When the reaction [C4H7O]* + Hf(NEtMe)4 → NEtMe* + [C4H7O]Hf(NEtMe)3* (Hf(NEtMe)4 = tetrakis(ethylmethylamido)hafnium) at a full inhibitor layer of butanal (bound by butanal → C4H7O* + ½ H2; 3.8 per nm²), less one molecule per cell, on clean Ru(0001) surface (1.57 nm² cell) is calculated with r2SCAN+rVV10, the Bader partial charge on the reacting Ru atom in the transition-state structure is 0.22 e, the Bader partial charge on the reacting O atom in the transition-state structure is -1.24 e, the Bader partial charge on the reacting Hf atom in the transition-state structure is 2.45 e and the Bader partial charge on the reacting N atom in the transition-state structure is -1.10 e.